Simulation summary

Q: What does DD-RSH-CAM give for yttrium at the aluminum position ($\mathrm{Y_{Al}}$) in rhombohedral LaAlO$_{3}$ (remark: this charge state isn't settled)?
A: The r$_{min}$(Y–O), charge state q = +2 is 2.02 Å and the Δr(Y) from the lattice site, q = +2 is 0.13 Å.

Task: estimate the DD-RSH-CAM result for yttrium at the barium position ($\mathrm{Y_{Ba}}$) in rhombohedral BaTiO$_{3}$.
Answer: r$_{min}$(Y–O), charge state q = +1 2.25 Å, Δr(Y) from the lattice site, q = +1 0.57 Å, r$_{min}$(Y–O), charge state q = 0 2.25 Å and Δr(Y) from the lattice site, q = 0 0.58 Å

Task: estimate the HSE06 result for yttrium at the indium position ($\mathrm{Y_{In}}$) in c-In$_{2}$O$_{3}$ (24d Wyckoff site with 6 oxygen neighbors, average site–O distance 2.19 Å).
Answer: r$_{min}$(Y–O), charge state q = 0 2.19 Å and Δr(Y) from the lattice site, q = 0 0.01 Å